crystal  space group  method  ΔH_f [eV/atom]
LiAgGa₂Se₄  #82  HSE06+D3  -0.79